WO2 (Pnma) was studied in r2SCAN+U, where its maximum local magnetic moment equals 0.98 μB, its saturation magnetisation μ_0M_s equals 0.59 T and its energy by which FM order is favored over the best competing order equals 14.9 meV per magnetic atom.
Mn2Si3O8 (No. 17) was studied in r2SCAN, where its maximum local magnetic moment equals 3.98 μB, its saturation magnetisation μ_0M_s equals 0.00 T and its energy by which FM order is favored over the best competing order equals -238 meV per magnetic atom.
Within r2SCAN, BaCoN (No. 131) is found to have a maximum local magnetic moment of 1.47 μB, a saturation magnetisation μ_0M_s of 0.00 T, a magnitude of the spin polarization at the Fermi level of 0.00 % and an energy by which FM order is favored over the best competing order of -328.8 meV per magnetic atom.
Within r2SCAN+U, ZnNi4NbO8 (No. 160) is found to have a maximum local magnetic moment of 1.74 μB, a saturation magnetisation μ_0M_s of 0.23 T, a magnitude of the spin polarization at the Fermi level of 100 % and an energy by which FM order is favored over the best competing order of -20 meV per magnetic atom.
Within r2SCAN, Cr4CH2 (No. 55) is found to have a maximum local magnetic moment of 2.14 μB, a saturation magnetisation μ_0M_s of 0.00 T, a magnitude of the spin polarization at the Fermi level of 0.00 % and an energy by which FM order is favored over the best competing order of -90 meV per magnetic atom.
Within r2SCAN+U, SrCeMnCrO6 (No. 7) is found to have a maximum local magnetic moment of 3.29 μB, a saturation magnetisation μ_0M_s of 0.00 T and an energy by which FM order is favored over the best competing order of -12.6 meV per magnetic atom.
Within r2SCAN+U, NiGaCrO4 (No. 74) is found to have a maximum local magnetic moment of 2.43 μB, a saturation magnetisation μ_0M_s of 0.00 T and an energy by which FM order is favored over the best competing order of -13 meV per magnetic atom.
Within r2SCAN+U, NiGe2O5 (No. 31) is found to have a maximum local magnetic moment of 1.67 μB, a saturation magnetisation μ_0M_s of 0.00 T and an energy by which FM order is favored over the best competing order of -89 meV per magnetic atom.
Within r2SCAN+rVV10, MnTi3Se6S2 (C2/m) is found to have a maximum local magnetic moment of 3.09 μB, a saturation magnetisation μ_0M_s of 0.00 T, a magnitude of the spin polarization at the Fermi level of 0.00 % and an energy by which FM order is favored over the best competing order of -6 meV per magnetic atom.
Fe3IrCd (No. 129) was studied in r2SCAN, where its maximum local magnetic moment equals 3.08 μB, its saturation magnetisation μ_0M_s equals 1.48 T, its magnitude of the spin polarization at the Fermi level equals 37 % and its energy by which FM order is favored over the best competing order equals 5 meV per magnetic atom.
LiCo2F6 (No. 5) was studied in r2SCAN+U, where its maximum local magnetic moment equals 3.13 μB, its saturation magnetisation μ_0M_s equals 0.12 T and its energy by which FM order is favored over the best competing order equals -44.9 meV per magnetic atom.
CaRu2O5 (No. 14) was studied in r2SCAN, where its maximum local magnetic moment equals 1.14 μB, its saturation magnetisation μ_0M_s equals 0.20 T and its magnitude of the spin polarization at the Fermi level equals 71 %.